Simulation summary

Si(100)(2×1) with 0.5 ML OH and 0.5 ML H paired on each dimer, with OH confined to one side of the row, surface Si atom (bonded to 3 Si, and to Cl of the adsorbate; 1.6 Å below the adsorbate-free surface's top heavy atom) beside reacted BCl3 (split into BCl2HO (with OH from the slab, with no bond to the surface) and Cl (on Si)), surface coverage 0.85 nm⁻² by r²SCAN+rVV10 (remark: other products may be lower) => d_min(Si–Si) 2.35 Å, maximum Si–Si bond length 2.41 Å, Si–Cl(ads) bond length 2.10 Å